Computed values

| Crystal | Case | Functional | Ionization energy [eV] |
|---|---|---|---|
| Ca2In2S5 | two-dimensional structure, bilayer, one layer rotated by 180°, S directly above S | HSE12 | 6.4 |